DFT results

clean (110) surface of molybdenum, reaction [C4H9S]* + Mo(NMe2)4 → NMe2* + [C4H9S]Mo(NMe2)3 (Mo(NMe2)4 = tetrakis(dimethylamido)molybdenum) at a full inhibitor layer of butanethiol (bound by BuSH → C4H9S* + ½ H2; 5.9 per nm²), less one molecule per cell,, 1.54 nm² surface unit cell / rev-vdW-DF2//r2SCAN+rVV10 (remark: not checked against measurements; from a constrained structure, not a true saddle; its electronic state is in doubt) / transition-state energy (relative to the separated reactants): 6.31 eV / activation barrier (from the adsorbed state): 6.85 eV
Ge(100)-(2×1):H with one H per dimer atom, reaction Ge-H* + SiH4 → Ge-SiH3* + H2, 1.28 nm² surface unit cell / ωB97M-V//r2SCAN+rVV10 with a CCSD(T) cluster correction (remark: r2SCAN+rVV10 missed its lab check on barriers; other bonds change too) / transition-state energy (relative to the separated reactants): 2.04 eV
H-containing amorphous SiBCN (8 at.% H, simulated as Si28B24N54C8H10), reaction Si-N + H2O → Si-OH + H-N of one molecule with one Si-N bond, mean value for 3 representative bonds / PBE0-D3(BJ) on r2SCAN+rVV10 geometries (remark: barely checked against measurements; the glass is a bond-switching model; this glass's gap and easiest reactions may be those of defects; probably about 0.2 eV too low, to judge by coupled cluster on molecules; many such bonds gave no path; at some sites the attacked bond doesn't fully break) / transition-state energy (relative to the free gas and the empty glass): 1.99 eV
bare TiN(100) slab, reaction [C4H9S]* + Ru(EtCp)2 → EtCp* + [C4H9S]Ru(EtCp) (Ru(EtCp)2 = bis(ethylcyclopentadienyl)ruthenium) at a full inhibitor layer of butanethiol (bound by BuSH → C4H9S* + ½ H2; 5.6 per nm²), 1.78 nm² surface unit cell / rev-vdW-DF2//r2SCAN+rVV10 (remark: not checked against measurements; from a constrained structure, not a true saddle; the reference layer relaxed to a lower form) / transition-state energy (relative to the separated reactants): 7.60 eV
bare W(110), reaction MoOCl4 → MoOCl3* + Cl* at a full inhibitor layer of acetic acid (bound by AcOH → C2H3O2* + ½ H2; 7.4 per nm²), 1.48 nm² cell / rev-vdW-DF2//r2SCAN+rVV10 (remark: not checked against measurements; the inhibitors move aside, over an unknown barrier; the top may be a constrained point on the way into the layer) / transition-state energy (relative to the separated reactants): 0.88 eV
amorphous Si3N4 with surface densities of 4.3 NH2 and 4.3 NH per nm², reaction N-H* + Mo(NMe2)4 → N-Mo(NMe2)3* + HNMe2 (Mo(NMe2)4 = tetrakis(dimethylamido)molybdenum) at a full inhibitor layer of acetic acid (bound by AcOH + NH2* → C2H3O2* + NH3; 4.3 per nm²), 1.16 nm² surface unit cell / optB88-vdW//r2SCAN+rVV10 (remark: not checked against measurements; its edge-sharing tetrahedra may be unusually reactive; one patch of a glass that a learned potential made; the slab has a lower form) / transition-state energy (relative to the separated reactants): 1.04 eV / activation barrier (from the adsorbed state): 1.98 eV / shift of the transition-state energy by the inhibitor (inhibited less uninhibited surface, each at its best site): 1.31 eV
hydrogenated amorphous silicon carbide (SiC:H) with 42% H (modelled as Si40C44H60), reaction Si-Si + HF → Si-F + H-Si of one molecule with one Si-Si bond, at one 2.4 Å bond picked for a low transition state, with the attacked Si bonded to 3 C and 1 Si, and the leaving Si to 3 C and 1 Si at angles of 96°, 101° and 118° to the bond / r2SCAN on r2SCAN+rVV10 geometries (remark: barely checked against measurements; the glass is a bond-switching model; other bonds change too; probably about 0.2 eV too low, to judge by coupled cluster on molecules) / transition-state energy (relative to the free gas and the empty glass): 0.82 eV / activation barrier (from the molecule's lowest state beside the bond): 1.09 eV
amorphous Al2O3 with 7.2 OH per nm², reaction O-H* + Mo(NtBu)2(NMe2)2 → O-Mo(NtBu)2(NMe2)* + HNMe2 (Mo(NtBu)2(NMe2)2 = bis(tert-butylimido)bis(dimethylamido)molybdenum) at a full inhibitor layer of ethanol (bound by EtOH + OH* → C2H5O* + H2O; 5.4 per nm²), less one molecule per cell,, 1.11 nm² cell / optB88-vdW//r2SCAN+rVV10 (remark: not checked against measurements; one patch of a glass that a learned potential made; the slab has a lower form; the top may be a constrained point on the way into the layer) / transition-state energy (relative to the separated reactants): 0.83 eV / shift of the transition-state energy by the inhibitor (inhibited less uninhibited surface, each at its best site): 2.10 eV
amorphous SiO2 with 4.1 OH per nm², reaction O-H* + Ru(dmpd)2 → O-Ru(dmpd)* + Hdmpd (Ru(dmpd)2 = bis(2,4-dimethylpentadienyl)ruthenium) at a full inhibitor layer of acetic acid (bound by AcOH + OH* → C2H3O2* + H2O; 3.4 per nm²), 1.45 nm² cell / r2SCAN+rVV10 (remark: not checked against measurements; from a constrained structure, not a true saddle; one patch of a glass that a learned potential made; the slab has a lower form) / transition-state energy (relative to the separated reactants): 0.74 eV / activation barrier (from the adsorbed state): 1.52 eV / shift of the transition-state energy by the inhibitor (inhibited less uninhibited surface, each at its best site): 0.64 eV
amorphous HfO2 with 6.7 OH/nm², reaction [C2H3O2]* + Ru(EtCp)2 → EtCp* + [C2H3O2]Ru(EtCp)* (Ru(EtCp)2 = bis(ethylcyclopentadienyl)ruthenium) at a full inhibitor layer of acetic acid (bound by AcOH + OH* → C2H3O2* + H2O; 6.7 per nm²), less one molecule per cell,, 1.19 nm² surface unit cell / HSE06-D3(BJ)//r2SCAN+rVV10 (remark: not checked against measurements; from a constrained structure, not a true saddle; one patch of a glass that a learned potential made) / transition-state energy (relative to the separated reactants): 4.20 eV / activation barrier (from the adsorbed state): 4.91 eV
silicon-rich hydrogenated amorphous silicon nitride (SiN:H) with 13% H (modelled as Si52N56H16), reaction Si-N + HF → Si-F + H-N of one molecule with one Si-N bond, mean over 3 typical bonds / r2SCAN+rVV10 (remark: barely checked against measurements; the glass is a bond-switching model; probably about 0.2 eV too low, to judge by coupled cluster on molecules; many such bonds gave no path; at some sites the attacked bond doesn't fully break; at some sites a higher saddle may lie on the way) / transition-state energy (relative to the free gas and the empty glass): 0.86 eV / activation barrier (from the molecule's lowest state beside the bond): 1.28 eV
hydroxylated monoclinic ZrO2(-111), with 4.5 bridging OH per nm², reaction O-H* + HfCp(NMe2)3 → O-Hf(NMe2)3* + CpH (HfCp(NMe2)3 = (cyclopentadienyl)tris(dimethylamido)hafnium), 1.33 nm² cell / optB88-vdW//r2SCAN+rVV10 (remark: r2SCAN+rVV10 missed its lab check on barriers; other bonds change too) / transition-state energy (relative to the separated reactants): -0.72 eV
clean (111) surface of copper, reaction HfCp(NMe2)3 → Hf(C5H5)(NMe2)2* + NMe2* (HfCp(NMe2)3 = (cyclopentadienyl)tris(dimethylamido)hafnium) at a full inhibitor layer of HCOOH (bound by HCOOH → CHO2* + ½ H2; 6.7 per nm²), less one molecule per cell,, 1.48 nm² surface unit cell / rev-vdW-DF2//r2SCAN+rVV10 (remark: not checked against measurements; the inhibitors move aside, over an unknown barrier) / transition-state energy (relative to the separated reactants): -0.41 eV / activation barrier (from the adsorbed state): 0.39 eV / shift of the transition-state energy by the inhibitor (inhibited less uninhibited surface, each at its best site): -0.22 eV / reaction energy (from the separated reactants to the adsorbed products): -1.45 eV
amorphous phase of ZrSiO4, reaction Si-O + H2O → Si-OH + H-O of one molecule with one Si-O bond, single site picked for low TS energy, d(Si–O) = 1.67 Å, attacked Si coordination 4 O, leaving O coordination 1 Si + 2 Zr, angles to the bond at that O = 98°, 105° / r2SCAN on r2SCAN+rVV10 geometries (remark: barely checked against measurements; a learned potential made the glass; probably about 0.2 eV too low, to judge by coupled cluster on molecules; the search is unsure in glasses with a metal) / transition-state energy (relative to the free gas and the empty glass): 0.18 eV
a-SiCN:H with 21 at.% H (modeled as Si46N32C26H28), reaction Si-H + HF → Si-F + H2 of one molecule with one Si-H bond, attack at Si bearing 1 H and 3 N, leaving H attached to 1 Si, at one 1.48 Å bond selected for a low-energy product / PBE0-D3(BJ) on r2SCAN+rVV10 geometries (remark: barely checked against measurements; the glass is a bond-switching model; this glass's gap and easiest reactions may be those of defects; probably about 0.2 eV too low, to judge by coupled cluster on molecules) / transition-state energy (relative to the free gas and the empty glass): 1.35 eV / activation barrier (from the molecule's lowest state beside the bond): 1.77 eV
clean (0001) surface of cobalt, reaction [C4H7O]* + HfCl4 → Cl* + [C4H7O]HfCl3* at a full inhibitor layer of butanal (bound by butanal → C4H7O* + ½ H2; 6.1 per nm²), 1.47 nm² surface unit cell / optB88-vdW//r2SCAN+rVV10 (remark: not checked against measurements; a higher saddle may lie on the way; the top may be a constrained point on the way into the layer) / transition-state energy (relative to the separated reactants): 2.56 eV
amorphous Si2N2O, reaction Si-O + H2O → Si-OH + H-O of one molecule with one Si-O bond, at one 1.64 Å bond picked as typical, with the attacked Si bonded to 1 O and 3 N, and the leaving O to 2 Si at an angle of 128° to the bond / rev-vdW-DF2 on r2SCAN+rVV10 geometries (remark: barely checked against measurements; a learned potential made the glass; probably about 0.2 eV too low, to judge by coupled cluster on molecules; the attacked bond doesn't fully break) / transition-state energy (relative to the free gas and the empty glass): 2.33 eV / activation barrier (from the molecule's lowest state beside the bond): 2.37 eV
organosilicate glass (SiCOH) with CH3/Si = 1/3 (Si30C10O55H30 model), reaction Si-O + H2O → Si-OH + H-O of one molecule with one Si-O bond, attack on Si bonded to 4 O, cleaving one typical 1.6 Å bond to O that bridges 2 Si at 164° / r2SCAN+rVV10 (remark: barely checked against measurements; the glass is a bond-switching model; probably about 0.2 eV too low, to judge by coupled cluster on molecules; a higher saddle may lie on the way) / transition-state energy (relative to the free gas and the empty glass): 1.51 eV / activation barrier (from the molecule's lowest state beside the bond): 1.93 eV
amorphous WO3, OH coverage 4.1 nm⁻² (native WOx model), reaction Ru(cymene)(chd) → C16H21Ru* + H* (by C-H scission; Ru(cymene)(chd) = (1,3-cyclohexadiene)(p-cymene)ruthenium), 1.46 nm² surface unit cell / optB88-vdW//r2SCAN+rVV10 (remark: r2SCAN+rVV10 missed its lab check on barriers; a lower path may exist; one patch of a glass that a learned potential made) / transition-state energy (relative to the separated reactants): 0.16 eV
bare Ru(0001), reaction Hf(NO3)4 → HfN4O12* (with its ring open) at a full inhibitor layer of butanethiol (bound by BuSH → C4H9S* + ½ H2; 5.7 per nm²), less one molecule per cell,, 1.57 nm² cell / optB88-vdW//r2SCAN+rVV10 (remark: not checked against measurements; from a constrained structure, not a true saddle; the inhibitors move aside, over an unknown barrier; the top may be a constrained point on the way into the layer) / transition-state energy (relative to the separated reactants): -1.24 eV
borosilicate glass with an atomic ratio B:Si = 4:15 (modeled as Si30B8O72), reaction B-O + NH3 → B-NH2 + H-O of one molecule with one B-O bond, for one 1.37 Å B–O bond selected for low product energy, attacked B coordinated by 3 O, leaving O by 2 B, B–O–B angle 130° / rev-vdW-DF2 on r2SCAN+rVV10 geometries (remark: barely checked against measurements; the glass is a bond-switching model; probably about 0.2 eV too low, to judge by coupled cluster on molecules) / transition-state energy (relative to the free gas and the empty glass): 0.30 eV / activation barrier (from the molecule's lowest state beside the bond): 1.32 eV
Cu2O(100) with a bridging OH density of 5.6 nm⁻², as a model of the native oxide on Cu, reaction O-H* + Hf(NMe2)4 → O-Hf(NMe2)3* + HNMe2 (Hf(NMe2)4 = tetrakis(dimethylamido)hafnium) at a full inhibitor layer of bis(dimethylamino)dimethylsilane (bound by SiMe2(NMe2)2 + H* → SiC4H12N* + C2H7N; 1.4 per nm²), 1.43 nm² surface unit cell / rev-vdW-DF2//r2SCAN+rVV10 (remark: not checked against measurements; an unconfirmed saddle) / transition-state energy (relative to the separated reactants): -0.12 eV / activation barrier (from the adsorbed state): 0.62 eV
clean (001) surface of C54-type TiSi2, reaction Hf(NMe2)4 → Hf(NMe2)3* + NMe2* (Hf(NMe2)4 = tetrakis(dimethylamido)hafnium) at a full inhibitor layer of 3-hexyne (bound by hexyne → C6H9* + H*; 2.6 per nm²), 1.57 nm² surface unit cell / optB88-vdW//r2SCAN+rVV10 (remark: not checked against measurements; the slab has a lower form) / transition-state energy (relative to the separated reactants): 1.73 eV / activation barrier (from the adsorbed state): 2.57 eV / shift of the transition-state energy by the inhibitor (inhibited less uninhibited surface, each at its best site): 4.44 eV / reaction energy (from the separated reactants to the adsorbed products): 1.43 eV
amorphous Ta2O5 with 4.7 OH/nm², reaction O-H* + Ru(tmm)(CO)3 → O-Ru(CO)3(tmm·H)* (Ru(tmm)(CO)3 = tricarbonyl(trimethylenemethane)ruthenium) at a full inhibitor layer of butanethiol (bound by BuSH + OH* → C4H9S* + H2O; 3.1 per nm²), less one molecule per cell,, 1.27 nm² surface unit cell / HSE06-D3(BJ)//r2SCAN+rVV10 (remark: not checked against measurements; an unconfirmed saddle; one patch of a glass that a learned potential made; the slab has a lower form) / transition-state energy (relative to the separated reactants): -0.12 eV / activation barrier (from the adsorbed state): 0.98 eV / shift of the transition-state energy by the inhibitor (inhibited less uninhibited surface, each at its best site): -0.25 eV